Computed values

When tetragonal SrCrIrP$_{2}$ (No. 119) is calculated with r2SCAN meta-GGA, the logarithmic volume derivative of the magnetic moment is 0.59 and the K is 83.8 GPa.
We ran r2SCAN meta-GGA on orthorhombic V$_{2}$Co$_{3}$Rh$_{3}$ (No. 47) and found that its logarithmic volume derivative of the magnetic moment is 1.97 and its K is 215 GPa.
When Mn2AgAu8 (C2/m) is calculated with r2SCAN meta-GGA, the logarithmic volume derivative of the magnetic moment is 0.28 and the K is 134 GPa.
We ran r2SCAN meta-GGA on monoclinic YbTaO$_{4}$ (No. 15) and found that its logarithmic volume derivative of the magnetic moment is 0.01 and its K is 167 GPa.